Compound; Symmetry; Method; Result
In2IrCo2Sc5; P4/mbm, no. 127; DFT-r2SCAN; resistivity times mean free path along worst axis 29.3 ×10⁻¹⁶ Ω m²
InGdTeO6; P312, no. 149; DFT-HSE06; "calculated least direct gap 4.73 eV; calculated band gap with spin-orbit coupling 4.55 eV"